DFT results

We ran LDA on orthorhombic ZnSiN2 (Pna2_1, no. 33) (remark: doubtful) and found that its orientationally averaged effective hole mass (harmonic average) is 1.207 m_e. When S2 Te2 V1 W1 (P3m1, no. 156) (biaxially strained by +1.5% in the (0001) plane) is calculated with PBE+D3(BJ), the magnetization M is 0.12 μB per atom. We ran PBE+D3(BJ) on Nb1 S2 Se2 W1 (P-6m2, no. 187) and found that its cell volume per atom is 19.2 Å³ per atom. When the manganese phosphide Mn4P (Pm-3m, no. 221) is calculated with PET-OMat-S (machine-learned potential) (remark: not the ground state), the speed of sound (longitudinal, polycrystalline) is 3.937 km s⁻¹, the polycrystalline transverse sound velocity is 1.883 km s⁻¹ and the θD^el is 245.2 K. We ran PBE on InGa2PSb2 (Imm2) (+2.4% uniaxial strain along [100], other dimensions held) and found that its energy relative to the unstrained structure is 4.443 meV per atom and its uniaxial stress σ (positive in tension) is 2.003 GPa. We ran PBEsol on BaSnZr2O6 (I-42m) (remark: doubtful) and found that its orientationally averaged effective hole mass (harmonic average) is 1.226 m_e. When Nowotny–Juza LiZnAs is calculated with vdW-DF-C09, the polycrystalline shear modulus in the Voigt-Reuss-Hill approximation is 42.59 GPa, the VRH Young's modulus is 104.9 GPa, the elastic stiffness constant C11 is 112.7 GPa, the elastic stiffness constant C12 is 41.34 GPa and the elastic stiffness constant C44 is 47.95 GPa. When the yttrium scandium nitride YSc4N5 (Immm, no. 71) (biaxially strained by -1.6% in the (001) plane) is calculated with PET-OMAD-S+D3(BJ) (machine-learned potential), the energy relative to the unstrained structure is 8.643 meV per atom and the average in-plane normal stress (+ tensile, − compressive) is -7.710 GPa. We ran LDA on a 2D sheet of Ge1 O2 Sn1 and found that its valence band maximum below the vacuum level is 5.78 eV. We ran GW (G₀W₀@LDA) on cubic AlP and found that its calculated band gap Eg is 2.40 eV. Experimentally, AlP (F-43m) has a band gap of 2.4 eV (300 K). We ran PBE on RbFeTe2 (C2/c) and found that its largest atomic spin magnetic moment is 2.931 μB. We ran PBEsol on the lead tin mercury telluride Pb2SnHgTe4 (Imm2, no. 44) and found that its cell volume per atom is 31.2 Å³ per atom. When a 2D sheet of iron chloride FeCl2 (constrained to the MgCl2 lattice) is calculated with PBEsol, the work function is 5.43 eV. When the thallium bismuth selenide TlBiSe2 (R-3m, no. 166) is calculated with MACE-MPA-0 (machine-learned potential), the cell volume per atom is 31.1 Å³ per atom. When the tin hafnium sulfide SnHfS3 (Pnma, no. 62) is calculated with HSEsol, the calculated minimum vertical band gap is 1.429 eV. We ran PBEsol on the yttrium gallium aluminum nitride Y2GaAl3N6 (Cm, no. 8) (constrained to the In2GaAl3N6 lattice) and found that its average nearest-neighbor distance is 1.931 Å and its average nearest-neighbor distance at the 4-coordinate Y site is 2.208 Å.